## GeZnSSe (space group P-6m2), at 6 GPa
rev-vdW-DF2 results
ΔV/V: -15.70 %